Simulation summary

With HSE06 hybrid DFT, we obtain for chalcostibite CuSbS2 (Pnma, orthorhombic) a computed minimum vertical gap between the valence and conduction bands of 1.67 eV. Measurements on CuSbS2 (Pnma) find a smallest direct gap of 1.6 eV (300 K, optical absorption). With r2SCAN meta-GGA, we obtain for LaBe12Si (C2/m) a calculated density of 3.16 g/cm3, a signed distance to the hull of all other phases (positive above) of 28 meV/atom, an atomization energy per atom of 4.00 eV/atom and a total DOS at the Fermi energy of 0.14 per eV per atom. Calculations on cubic Al2PtLi(331) surface (Fm-3m, cubic) with r2SCAN meta-GGA yield a surface energy σ of 1.30 J/m². Calculations on Ba3IF5 (P4/nmm) with DD-r2SCANH with spin-orbit coupling yield a DD-r2SCANH minimum direct gap minus fundamental gap of 0.00 eV. Calculations on alpha-WSnO4(121) surface with r2SCAN meta-GGA yield a surface energy σ of 0.40 J/m². With r2SCANh, we obtain for AgZn7Ta16O48 (Cm) an atomic volume of 11.5 Å³/atom. With r2SCAN meta-GGA, we obtain for monoclinic GaZnMgS3Cl(101) surface (Pc, monoclinic) a surface energy σ of 0.44 J/m². Calculations on monoclinic Ni2Zr2Hf(20-3) surface (C2/m, monoclinic) (spin-unpolarized) with r2SCAN meta-GGA yield a vacuum work function of 3.34 eV. With G0W0 with spin-orbit coupling, we obtain for monoclinic Ca3GeSe2S2 (P2_1, monoclinic) a computed Eg of 2.09 eV. With r2SCAN meta-GGA, we obtain for orthorhombic Fe4W3V9Sb2 (Imm2, orthorhombic) a calculated density of 9.07 g/cm3, a signed distance to the hull of all other phases (positive above) of 127 meV/atom, an atomization energy per atom of 5.04 eV/atom and a total DOS at the Fermi energy of 0.52 per eV per atom. Calculations on CsCl-type ZnLa(211) surface (Pm-3m, cubic) with r2SCAN meta-GGA (remark: perhaps lowered by a distortion) yield a surface energy σ of 0.91 J/m². With r2SCAN meta-GGA, we obtain for CaPd3Be2 (P6/mmm) a formation energy of -0.64 eV/atom. Calculations on MgCd2BeTe4 (I-4) with DFT (PBEsol) yield a formation energy of -0.47 eV/atom. Calculations on RbHfZr2TaN5 (R3m) with r2SCAN meta-GGA yield a magnetization M of 0.00 μB per atom. With r2SCANh, we obtain for monoclinic IrSiTe (P2_1/c, monoclinic) a magnetization M of 0.00 μB per atom. With DFT (PBEsol), we obtain for tetragonal BiZrTh (I4/mmm, tetragonal) a formation energy of -0.45 eV/atom.